{"formula": "gas-phase ion-pair formation e⁻ + Mo(PhEt) → Mo⁻ + PhEt⁺ + e⁻", "case": "PhEt: ethylbenzene", "xc": "B2GP-PLYP-D3(BJ)//ωB97X-D3(BJ)", "remark": "not checked against measurements", "thermochemical threshold energy at 0 K [eV]": 9.73}
{"formula": "RuH(PF2)(PF3)2(ads) → RuH(PF2)(PF3)(ads) + PF3(ads) on Ru(0001)", "xc": "r2SCAN+rVV10//rev-vdW-DF2", "remark": "the same calculation in rev-vdW-DF2 missed its lab check; an earlier saddle may be higher", "activation barrier from the adsorbed reactant [eV]": 0.54}
{"formula": "gas-phase dissociation GeH3(OiPr)⁻ → GeH3 + OiPr⁻", "xc": "ωB97M-V//ωB97X-D3(BJ)", "remark": "not checked against measurements; the ion is at best metastable", "dissociation energy at 0 K [eV]": 1.34}
{"formula": "the gas-phase dissociation MoOCl(OH) → MoO(OH) + Cl", "xc": "ωB97M-V//ωB97X-D3(BJ)", "remark": "not checked against measurements", "bond dissociation energy at 0 K [eV]": 4.35}
{"formula": "gas-phase dissociation Sb(NMe2)⁺ → Sb⁺ + NMe2", "xc": "ωB97M-V//ωB97X-D3(BJ)", "remark": "not checked against measurements; an atom's spin-orbit lowering may be too small", "dissociation energy at 0 K [eV]": 3.61}
{"formula": "gas-phase reaction B(OiPr)3 → BH(OiPr)2 + Me2CO", "xc": "PBE0-D3(BJ)", "remark": "not checked against measurements", "activation enthalpy at 298 K (one step) [kJ/mol]": 267.1, "activation entropy at 298 K and 1 bar (one step) [J/(mol K)]": 11}
{"formula": "C2(ads) → 2 C(ads) on Rh(111)", "xc": "r2SCAN+rVV10//rev-vdW-DF2", "remark": "the same calculation in rev-vdW-DF2 missed its lab check; the slab's lower magnetic state isn't used", "activation barrier from the adsorbed reactant [eV]": 0.97}
{"formula": "single neon atom on a pristine suspended single-layer 1H-MoS2 membrane", "case": "in its well within the opening", "xc": "HSE06-D3(BJ) on r2SCAN+rVV10 geometries", "calculated gap between the filled and empty levels at Γ (in a periodic sheet of 81 atoms) [eV]": 1.34}
{"formula": "the aqueous cleavage of the Si-N bond of SiF3-NHSiH3 (a cluster model of silicon nitride) by HF with HCl", "case": "3 further explicit waters, etchant at 1 mol/L, its parts already together, associative path", "xc": "ωB97M-V/C-PCM//B3LYP-D4", "remark": "this method missed its lab check", "Gibbs energy of the reactant complex relative to the separated reactants (25 °C) [kJ/mol]": 33.5, "Gibbs energy of the first transition state relative to the separated reactants (Si-F forms, 25 °C) [kJ/mol]": 40.6, "Gibbs energy of the first intermediate relative to the separated reactants (adduct, 25 °C) [kJ/mol]": 39.5, "Gibbs energy of the second intermediate relative to the separated reactants (adduct, 25 °C) [kJ/mol]": -18.6, "Gibbs energy of the third transition state relative to the separated reactants (Si-O forms and H transfer, 25 °C) [kJ/mol]": -13.3, "Gibbs energy of the third intermediate relative to the separated reactants (adduct, 25 °C) [kJ/mol]": -39.8}
{"formula": "amorphous ZrSiO4", "case": "reaction Zr-O + H2O → Zr-OH + H-O of one molecule with one Zr-O bond, at one 2.23 Å bond picked as typical, with the attacked Zr bonded to 7 O, and the leaving O to 4 Zr at angles of 97°, 109° and 140° to the bond", "xc": "rev-vdW-DF2 on r2SCAN+rVV10 geometries", "remark": "the same calculation in r2SCAN+rVV10 missed its lab check on reaction energies; a learned potential made the glass; other bonds change too; the search is unsure in glasses with a metal; the attacked bond doesn't fully break", "reaction energy (from the free gas and the empty glass, negative if favourable) [eV]": 0.88}
{"formula": "pseudomorphic GaP on Si(001)", "case": "Ga atom (bonded to 2 Si at 2.36 Å and 2 P at 2.41 Å; at the interface) in a stack", "xc": "HSE06 hybrid DFT", "remark": "one small model of the interface", "intrinsic-atomic-orbital (IAO) charge of Ga (ground state) [e]": -0.06}
{"formula": "Sb(CF3)Cl⁺ formation from gas-phase Sb(CF3)Cl2 (e⁻ + Sb(CF3)Cl2 → Sb(CF3)Cl⁺ + Cl + 2e⁻)", "xc": "CCSD(T)//ωB97X-D3(BJ)", "remark": "not checked against measurements", "thermochemical threshold energy at 0 K [eV]": 12.05}